Q: What does r2SCAN+rVV10 give for the rhombohedral PtTe(0001)/hexagonal MoP(0001) interface?
A: The work of separation is 2.46 J m-2, the shortest distance across the interface is 2.64 angstrom and the work function of PtTe minus that of MoP is 0.49 eV.